First-principles data

1. InAlN2 in Cm: PBE volumetric mass density 5.372 g cm⁻³, mean nearest-neighbour (NN) spacing 1.974 angstrom, a-axis length 12.23 angstrom, cell length b 3.332 angstrom, lattice parameter c 5.822 angstrom, interaxial angle β in the conventional cell 117.7 deg
2. filled skutterudite Ru₄LaP₁₂, -1% uniaxial strain along [001]: r2SCAN volumetric mass density 5.779 g cm⁻³, mean nearest-neighbour (NN) spacing 2.349 angstrom, shortest center-to-vertex distance in the Ru coordination polyhedron 2.352 angstrom, longest center-to-vertex distance in the Ru coordination polyhedron 2.365 angstrom, mean transverse strain ε_trans 0.254 %
3. AlPb in R3̄m: PBE volumetric mass density 7.543 g cm⁻³, mean nearest-neighbour (NN) spacing 3.269 angstrom, a-axis length 3.365 angstrom, lattice parameter c 15.77 angstrom, mean Pb-site bond distance (CN = 12) 3.317 angstrom
4. Ga₅InAs₆ in R3: PBEsol volumetric mass density 5.367 g cm⁻³, mean nearest-neighbour (NN) spacing 2.464 angstrom, a-axis length 6.999 angstrom, lattice parameter c 19.97 angstrom, mean As-site bond distance (CN = 4) 2.484 angstrom
5. Nb3HfO8 in Immm: r2SCAN volumetric mass density 6.730 g cm⁻³, mean nearest-neighbour (NN) spacing 2.010 angstrom, a-axis length 6.917 angstrom, cell length b 6.923 angstrom, lattice parameter c 12.06 angstrom
6. AuSb₂GaTe₅ in P3̄m1, P-3m1 order with 0% unlike pairs: rVV10 volumetric mass density 6.982 g cm⁻³, mean nearest-neighbour (NN) spacing 3.014 angstrom, a-axis length 4.327 angstrom, lattice parameter c 33.68 angstrom
7. TiSiCSn in Pmm2: PBE volumetric mass density 4.868 g cm⁻³, mean nearest-neighbour (NN) spacing 2.151 angstrom, a-axis length 3.056 angstrom, cell length b 3.213 angstrom, lattice parameter c 7.181 angstrom, mean Ti-site bond distance (CN = 2) 2.698 angstrom
8. MnCr₂P₃ in P3̄m1: PBEsol volumetric mass density 5.856 g cm⁻³, mean nearest-neighbour (NN) spacing 2.288 angstrom, a-axis length 3.074 angstrom, lattice parameter c 17.46 angstrom, mean P-site bond distance (CN = 6) 2.295 angstrom